{"formula": "Ba4TiSb4", "sg": "P42/nmc", "case": "interstitial Ba", "xc": "r2SCAN+rVV10 with HSE06 band edges", "remark": "further charges may be stable", "zero-phonon line energy E_ZPL for capture of an electron by the defect with charge +2 [eV]": 0.62, "E_rel (e⁻ capture at q = +2) [eV]": 0.20, "mean phonon energy ħω for electron capture at q = +2 [meV]": 15, "lower limit on the Huang–Rhys factor for electron capture by a center of charge +2": 13.1, "classical barrier for nonradiative electron capture in the +2 charge state [eV]": 0.22, "emission maximum assuming radiative electron capture by a center of charge +2 [eV]": 0.42}
{"formula": "La6WO12", "sg": "R-3", "case": "(11-20) surface, ending in La over O, from the bulk band edges", "xc": "DFT-r2SCAN", "VBM depth below vacuum [eV]": 3.9}
{"formula": "alpha-GeTe", "case": "substitutional Sb impurity at the Ge site", "xc": "r2SCAN+rVV10 with HSE06 band edges", "remark": "further charges may be stable", "(+/0) thermodynamic transition level above the valence band edge [eV]": 0.72, "(+/0) thermodynamic transition level below the conduction band edge [eV]": 0.00}
{"formula": "InGeSe3(0001) surface", "sg": "No. 162", "case": "top layer 3 Se, then Ge, from the bulk band edges", "xc": "r2SCAN+rVV10", "VBM depth below vacuum [eV]": 6.0}